DFT results

YMgAl2 in P4/mmm / DFT (r2SCAN) / 11 component of the elastic stiffness tensor in Voigt notation: 133 GPa / 12 component of the elastic stiffness tensor in Voigt notation: 21.2 GPa / 13 component of the elastic stiffness tensor in Voigt notation: 39.8 GPa / 33 component of the elastic stiffness tensor in Voigt notation: 137 GPa / 44 component of the elastic stiffness tensor in Voigt notation: 68.6 GPa / 66 component of the elastic stiffness tensor in Voigt notation: 63.0 GPa
Ca2Pd4Bi3 in Cmce / DFT (r2SCAN) / E_form: -0.59 eV atom⁻¹
La6RuGa2 in P-62m / DFT (r2SCAN) / reflectance dip wavelength: 650 nm / reflectivity at the dip: 56 %
Mg12RhCu6 in Im-3 / DFT (r2SCAN) / computed VBM–CBM gap: 0.00 eV
Ag2Zn7Al2 in C2/m / DFT (r2SCAN) / real part of the dielectric function at 633 nm: -23 / imaginary part of the dielectric constant at a wavelength of 633 nm: 34
ZnFeO(PO4) in Cc / r2SCAN+U / mean atoms-in-molecules (AIM) charge on Zn: 1.39 e / mean atoms-in-molecules (AIM) charge on Fe: 2.02 e / mean atoms-in-molecules (AIM) charge on P: 3.87 e / mean atoms-in-molecules (AIM) charge on O: -1.45 e
HfIr2Cu in P4/mmm / DFT (r2SCAN) / unscreened Drude plasma energy: 4.54 eV / smallest eigenvalue of the unscreened plasma frequency tensor: 3.34 eV / lowest plasmon excitation energy: 9.91 eV / total solar absorptance of an opaque surface: 42 % / luminous transmittance T_lum for a 10 nm thin film: 15 % / width of the hyperbolic region: 0.00 eV
SrHg2Br6 in C2/m / r2SCAN+rVV10 / m_dh*: 0.98 mₑ / effective DOS N_v (T = 300 K): 2.4e+19 cm⁻³ / energy offset between the first and second valence bands: 0.27 eV
RbBrCl2 in R-3m / r2SCAN+rVV10 / computed direct band gap: 2.81 eV
Cd2CP2O6Cl2·5H2O in P-1 / r2SCAN+rVV10 / average QTAIM atomic volume of Cd: 14.9 Å^3 / average QTAIM atomic volume of H: 1.8 Å^3 / average QTAIM atomic volume of C: 9.3 Å^3 / average QTAIM atomic volume of P: 3.4 Å^3 / average QTAIM atomic volume of O: 16.8 Å^3 / average QTAIM atomic volume of Cl: 26.5 Å^3
InTa3O9 in P21/m / DFT (r2SCAN) / bulk/shear modulus ratio: 2.09 / longitudinal speed of sound: 4.95 km/s / transverse speed of sound: 2.68 km/s / v_m: 2.99 km/s / Debye temperature (Θ_D): 388 K / minimum lattice contribution to the thermal conductivity: 1.1 W m⁻¹ K⁻¹
Hf4SnSi in P4/mcc / DFT (r2SCAN) / main component V_zz of the EFG tensor at Hf: -5.80 ×10²¹ V/m² / asymmetry parameter of the electric field gradient at Hf: 0.65 / unsigned quadrupole coupling constant (QCC) of Hf: 472 MHz / highest pure quadrupole resonance frequency of hafnium: 96.8 MHz / main component V_zz of the EFG tensor at Sn: 15.9 ×10²¹ V/m² / asymmetry parameter of the electric field gradient at Sn: 0.00